Computed values

compound	symmetry	theory	result
Ru₈Si₇As	Pm-3m	r²SCAN	cell volume per atom 12.6 Å³/atom
Sr₃MnAsF₅	P6₃mc	r2SCAN+U	E_form -3.35 eV per atom